First-principles data

Cu4Hg2Si2Te3S5 in Pm
functional: HSE
mass density: 5.762 g/cm3
average distance from each atom to its closest neighbor: 2.324 Å
a-axis length: 6.680 Å
unit-cell parameter b: 8.017 Å
c: 6.752 Å
conventional-cell β: 90.25 deg